Simulation summary

At the RPBE on rescaled r²SCAN cells level, amorphous W2N (without spin) (remark: not checked against measurements; a learned potential made the glass) shows a material density of 15.61 g cm⁻³.